DFT results

Formula & Space group & Functional & Remark & Bulk over shear modulus & Longitudinal sound speed [km/s] & Transverse sound speed [km/s] & Mean sound speed [km/s] & Debye temperature [K] & Minimum lattice thermal conductivity [W/(m K)] \\
\hline
CuLa$_{8}$Si$_{2}$ & C2/m, #12 & r²SCAN & metallic, and in good metals electrons carry most of the heat & 2.17 & 3.10 & 1.66 & 1.85 & 178 & 0.37 \\
MoAl2 & Cmcm & r²SCAN & metallic, and in good metals electrons carry most of the heat & 1.45 & 7.39 & 4.43 & 4.90 & 592 & 1.5 \\
Mg4NiIr & P4/mmm & r²SCAN & metallic, and in good metals electrons carry most of the heat & 1.48 & 4.83 & 2.88 & 3.19 & 371 & 0.90 \\
Al$_{2}$Si$_{2}$Yb & P$\bar{3}$m1, #164 & r²SCAN & metallic, and in good metals electrons carry most of the heat & 1.49 & 5.34 & 3.18 & 3.52 & 385 & 0.88 \\
CuSn$_{3}$Zr$_{5}$ & P6$_{3}$/mcm, #193 & r²SCAN & metallic, and in good metals electrons carry most of the heat & 1.67 & 5.26 & 3.03 & 3.37 & 363 & 0.82 \\
Au3InSb2 & I4/mmm & r²SCAN & metallic, and in good metals electrons carry most of the heat & 4.93 & 2.98 & 1.19 & 1.35 & 141 & 0.37 \\
Ge$_{2}$PdTe$_{4}$ & R$\bar{3}$m, #166 & r2SCAN+rVV10 & metallic, and in good metals electrons carry most of the heat & 1.62 & 3.13 & 1.82 & 2.02 & 202 & 0.42 \\
L12 GaPt$_{3}$ & Pm$\bar{3}$m, #221 & r²SCAN & metallic, and in good metals electrons carry most of the heat & 2.75 & 4.43 & 2.19 & 2.46 & 297 & 0.81 \\
Cu$_{3}$Ga$_{4}$InLa$_{2}$ & P$\bar{4}$m2, #115 & r²SCAN & metallic, and in good metals electrons carry most of the heat & 1.78 & 4.55 & 2.58 & 2.87 & 318 & 0.75 \\
Sc2MnPt9 & P4/mmm & r²SCAN & metallic, and in good metals electrons carry most of the heat & 2.33 & 4.51 & 2.36 & 2.64 & 315 & 0.83 \\
Gd2Cr2C3 & C2/m & r²SCAN & metallic, and in good metals electrons carry most of the heat & 2.16 & 5.50 & 2.94 & 3.28 & 408 & 1.1 \\
SrTaO2N & Pmc21 & r²SCAN & - & 1.71 & 6.11 & 3.50 & 3.89 & 489 & 1.3 \\
Ta2C & Pbcn & r²SCAN & metallic, and in good metals electrons carry most of the heat & 1.93 & 5.63 & 3.11 & 3.47 & 431 & 1.1 \\
O$_{24}$P$_{6}$SnTa$_{3}$ & R3, #146 & r²SCAN & - & 1.57 & 5.48 & 3.21 & 3.56 & 437 & 1.1 \\
C$_{2}$Ti$_{4}$Zn & Cmcm, #63 & r²SCAN & metallic, and in good metals electrons carry most of the heat & 1.55 & 7.93 & 4.67 & 5.18 & 657 & 1.7 \\
triclinic C3H10BaNO9P3 & P-1 & r2SCAN+rVV10 & - & 2.25 & 4.88 & 2.58 & 2.88 & 400 & 1.2 \\